Calculated properties

formula & symmetry & case & method & remark & result \\
\hline
fluorinated monoclinic HfO2(-111), with 18.3 F per nm² & - & ligand transfer F* + TiCl4 → Cl* + TiFCl3, which hands Cl to a top Hf atom (originally bonded to 5 F and 3 O), 1.31 nm² cell & RPBE//r2SCAN+rVV10 & r2SCAN+rVV10 missed its lab check on barriers; a higher saddle may lie on the way; the saddle may be that of another motion; the starting site has a lower form; the surface is metastable, as it has a lower form & activation energy from the adsorbed state 0.36 eV; transition-state energy relative to the separated reactants 1.59 eV; reverse activation barrier relative to the adsorbed products 0.03 eV \\
unsaturated bond on a Ga atom bonded to three As atoms, close to the interface of HfO2 on GaAs(110) & - & 1.0 Å into the GaAs from interface 2, the lower (110) face of GaAs against HfO2, total charge 0, reaction: Ga• + H2 → Ga-H + H & LC-ωPBE + transition-state theory with a kT/h prefactor & one path at one site in one model; the released atom ends up bonded, not free; not checked against measurements & log10 of the forward rate constant (s⁻¹) from the ZPE-corrected barrier at 125 °C 3.7; log10 of the forward rate constant (s⁻¹) from the ZPE-corrected barrier at 400 °C 7.7; log10 of the backward rate constant in s⁻¹, including ZPE correction, at 125 °C -1.1; log10 of the backward rate constant in s⁻¹, including ZPE correction, at 400 °C 4.9 \\
monoclinic (P21/c) HfO2 with Ga on 18.8% of the cation sites and compensating vacancies on 4.69% of the O sites & - & stress-free, one quasi-random Hf26Ga6O61 cell & r2SCAN+rVV10 & - & εr^S (static, mean) 16.6; smallest eigenvalue of the static εr tensor at zero strain change 14.9; intermediate principal component of the static permittivity tensor (clamped) 16.9; highest principal static relative permittivity at constant strain 18.0 \\
hydrogen interstitial at the Σ5 (310)[001] symmetric tilt GB in RuAl (CsCl structure type) & - & one solute per 0.84 nm² of boundary area & DFT (PBEsol) & not checked against measurements & Rice-Wang change in cleavage work per impurity atom (negative when embrittling), impurity left in place on cleavage -0.59 eV \\
Ta in place of one Ti atom 2.2 Å below the Ti(0001) surface & - & - & rev-vdW-DF2 & magnetic, but relaxed without spin & height h of Ta above the top atoms of the bare surface -2.14 Å; off-site displacement of Ta 0.03 Å; Ta–Ti NN distance 2.77 Å; q_Bader(Ta) -1.66 e; maximum host-atom displacement 0.06 Å \\
Al2O3-covered In0.5Ga0.5As(110) & - & As atom (bonded to 2 Ga at 2.45 to 2.49 Å and 2 In at 2.63 to 2.64 Å; 2.9 Å into the In0.5Ga0.5As from the interface) in a stack & HSE06 ΔSCF & atoms' shifts narrowly missed their lab check; one small model of the interface; the alloy is an ordered stand-in & As 3d CLS vs. mean BE inside In0.5Ga0.5As 0.10 eV \\
gaseous W(OMe)3 & - & name: trimethoxotungsten & ωB97M-V//ωB97X-D3(BJ) & - & change in electronic energy from doublet to quartet 0.22 eV \\
interstitial H in amorphous In-Ga oxide (In:Ga = 1:5) & - & mean over samples & r2SCAN + transition-state theory & a learned potential made the glass; the activation energy is too high, to judge by measurements & log10 D (cm²/s) at 100 °C, q = +1 -19.5; log10 D (cm²/s) at 200 °C, q = +1 -15.7; log10 D (cm²/s) at 300 °C, q = +1 -13.2; log10 D (cm²/s) at 400 °C, q = +1 -11.5 \\
one Mo atom on free-standing monolayer 1H-WS2 with a vacancy of one W and three of its S neighbours (cut from the upper face) & - & - & r2SCAN+rVV10 & this method missed its lab check; the top is a crossing of two electronic states & transition-state energy relative to the isolated atom, for passage through the sheet -6.46 eV; E_f of the penetration transition state (μ_Mo = bulk Mo) -0.47 eV; energy at the through-sheet saddle point with respect to an adatom on the defect-free sheet -5.65 eV \\
amorphous In-Ga-Zn-O (In:Ga:Zn = 1:4:1) & - & Ga atom (neighbours O at 1.83, 1.85, 1.86 and 1.86 Å; nearest metal Zn at 2.77 Å; 2.6 Å from the defect) at interstitial H (charge 0; as H on metal; nearest metals Zn at 1.7 Å, Ga at 2.1 Å, Ga at 2.6 Å, Ga at 2.7 Å and Ga at 3.1 Å) & LAK on r2SCAN geometries & a learned potential made the glass; this form is never the stable one in HSE06 & site-projected s spin magnetisation (PAW sphere) -0.002 electrons; l = 1 projected spin population in the atom's PAW augmentation sphere -0.003 electrons; d-orbital spin population in the atom's PAW sphere 0.000 electrons \\
gaseous FeCp(SiH3)(CO)2 & - & - & PBE0-D3(BJ) & - & shortest Fe–C bond distance between the central atom and a ligand 1.738 Å; longest iron-carbon distance from centre to ligand 2.087 Å; Fe-Si internuclear separation (center-ligand) 2.282 Å; partial charge on the central Fe from IAO population analysis 0.57 e; central-atom Fe charge from Bader charge analysis 0.45 e \\
reduced-density amorphous InGaZnO4 (ρ = 5.53 g cm⁻³) & - & Ga atom (bonded to 4 O; 3.98 Å from the defect) at an O vacancy holding two H (charge +2; as one H on metal and a hydroxyl; the missing O was bonded to 1 Ga and 2 Zn; nearest metals Ga at 2.1 Å, Zn at 2.2 Å, Zn at 2.5 Å, Zn at 3.3 Å and Ga at 3.9 Å) & r2SCAN meta-GGA & such values missed their lab check; a learned potential made the glass & C_Q(⁷¹Ga) 17.0 MHz; EFG asymmetry parameter η 0.73 \\
gas-phase dissociation Ru(CO)4(NCMe) → Ru(CO)3(NCMe) + CO & - & NCMe: acetonitrile & r2SCAN-D4//ωB97X-D3(BJ) & not checked against measurements & BDE(0 K) 1.30 eV \\
gas-phase ion-pair formation e⁻ + SiMe2(OH)2 → SiMe2(OH)⁺ + OH⁻ + e⁻ & - & - & r2SCAN-D4//ωB97X-D3(BJ) & not checked against measurements & thermochemical threshold at 0 K 10.15 eV \\
the gas-phase dissociative electron attachment e⁻ + Cu(dmap) → Cu + dmap⁻ & - & dmap: 1-dimethylamino-2-propoxo & ωB97M-V//ωB97X-D3(BJ) & not checked against measurements & thermochemical threshold at 0 K 1.32 eV \\
NH2-terminated α-cristobalite SiO2(101) (4.9 groups per nm²) & - & reaction N-H* + SiH3(NiPr2) → N-SiH3* + HNiPr2 (first ligand exchange), simulation cell of area 1.63 nm² & r2SCAN+rVV10 & the surface is metastable, as it has a lower form & calculated pre-reaction bandgap of the thin slab with surface states included 5.43 eV; calculated HOMO–LUMO gap of the thin slab at the TS (including surface states) 4.46 eV; calculated E_gap (thin slab, incl. surface states, after reaction, any gas product removed) 5.48 eV \\
CH3-covered Ir(111) & - & A = 1.03 nm² & optB88-vdW//rev-vdW-DF2 & - & average E_ads at 1.0 adsorbates/nm², negative for exothermic adsorption -2.19 eV; average E_ads at 3.9 adsorbates/nm², negative for exothermic adsorption -2.19 eV; average E_ads at 5.8 adsorbates/nm², negative for exothermic adsorption -2.16 eV; average E_ads at 7.8 adsorbates/nm², negative for exothermic adsorption -2.11 eV; average E_ads at 8.7 adsorbates/nm², negative for exothermic adsorption -1.99 eV; average E_ads at 9.7 adsorbates/nm², negative for exothermic adsorption -1.87 eV \\
hydrogenated amorphous silicon carbide (a-SiC:H, 42 at.% H, Si40C44H60 cell) & - & reaction Si-H + H2 → Si-H + H2 of one molecule with one Si-H bond, at one 1.48 Å bond picked as typical, with the attacked Si bonded to H at 1.48, C at 1.85, C at 1.87 and C at 1.89 Å, and the leaving H to 1 Si, in the product & r2SCAN+rVV10 & the glass is a bond-switching model & d(Si–H) between the attacked atom and the attacking atom from the molecule 1.48 Å \\
P substituting for one Si atom in the outermost atomic layer of Si-terminated ZrSi2(021) & - & axes c < a < b & rev-vdW-DF2 & - & height h of P above the top atoms of the bare surface -0.13 Å; off-site displacement of P 0.13 Å; P–Si NN distance 2.27 Å; P–Zr NN distance 2.75 Å; q_Bader(P) -1.25 e; maximum host-atom displacement 0.07 Å \\
O-site N dopant in amorphous InGaZnO (In/Ga/Zn = 1/1/2) & - & at the oxygen site bound to zinc at 1.97 and 2.07 Å and to indium at 2.13 and 2.29 Å prior to defect formation & HSE06 (relaxed in HSE06) & a learned potential made the glass; not checked against measurements, and a related check on crystals missed; the RPA puts such levels lower in energy; one site in one model & charge-state transition level (−/+) under the CBM 1.09 eV \\
TiN & Fm-3m & Ta solute, element-rich limits at μi = μi(pure element) or where a vacancy formation energy reaches zero, other compounds neglected & optB86b-vdW on r2SCAN geometries & not checked against measurements; this route is in doubt & equilibrium interstitial diffusion activation energy Q in the Ti-rich limit, measured from its lowest-energy site 11.84 eV; equilibrium interstitial diffusion activation energy Q in the N-rich limit, measured from its lowest-energy site 14.35 eV \\
two-atom system of uncharged S and K in free space & - & lowest state found, V(r)/(Z_1Z_2e²/4πε_0r) & scalar-relativistic r2SCAN & not checked against measurements & screening function at r = 1 Å 0.0190; screening function at r = 1.1 Å 0.0133; screening function at r = 1.2 Å 0.00941; screening function at r = 1.3 Å 0.00676; screening function at r = 1.4 Å 0.00497; screening function at r = 1.5 Å 0.00361 \\
Cu on Ta's site in amorphous Ni50Ta50 & - & mean over sites & r2SCAN meta-GGA & a learned potential made the glass & q_Bader(Cu) -0.45 e; Bader region volume of the Cu atom 13.4 Å3; local moment on the Cu atom 0.0 μ_B; d_min(Cu–X), X = any neighbouring atom 2.42 Å \\
amorphous In-Ga-Zn-O (In:Ga:Zn = 3:1:1) & - & In atom (bonded to 5 O; 3.92 Å from the defect) at interstitial H (charge -1; as H on metal; nearest metals In at 1.9 Å, In at 2.1 Å, In at 2.9 Å, In at 3.2 Å and In at 3.7 Å) & r2SCAN meta-GGA & such values missed their lab check, which had only other elements; a learned potential made the glass; usually not the lowest form at this charge; includes a lasting rearrangement of the glass & C_Q(¹¹⁵In) -167 MHz; EFG asymmetry parameter η 0.83 \\